With ωB97X-D3(BJ), we obtain for gaseous GeF3I⁻ (doublet, anion of: trifluoroiodogermane) a smallest germanium–fluorine internuclear separation (central atom to ligand) of 1.771 angstrom, a longest Ge–F distance from the central atom to a ligand of 1.800 angstrom, a distance between Ge and I of 2.845 angstrom, a smallest F–Ge–F valence angle of 98 °, a ∠(F–Ge–F)_max of 99 ° and a narrowest F–Ge–I angle of 101 °.
Calculations on gaseous GeF3Cl⁻ (doublet, anion of: chlorotrifluorogermane) with ωB97X-D3(BJ) yield a smallest germanium–fluorine internuclear separation (central atom to ligand) of 1.767 angstrom, a longest Ge–F distance from the central atom to a ligand of 1.820 angstrom, a distance between Ge and Cl of 2.403 angstrom, a narrowest Cl–Ge–F angle of 97 °, a maximum Cl-Ge-F angle of 159 ° and a smallest F–Ge–F valence angle of 96 °.
With ωB97X-D3(BJ), we obtain for gaseous GeF4(PMe3) (name: tetrafluoro(trimethylphosphine)germanium) a smallest germanium–fluorine internuclear separation (central atom to ligand) of 1.731 angstrom, a longest Ge–F distance from the central atom to a ligand of 1.757 angstrom, a distance between Ge and P of 2.395 angstrom, a smallest F–Ge–F valence angle of 95 °, a ∠(F–Ge–F)_max of 119 ° and a narrowest F–Ge–P angle of 85 °.
Calculations on gaseous GeF4(NHMe2)⁻ (doublet, in loosely held pieces, anion of: (dimethylamine)tetrafluorogermanium) with ωB97X-D3(BJ) yield a closest Ge-F distance of 1.772 angstrom and a distance between Ge and N of 3.927 angstrom.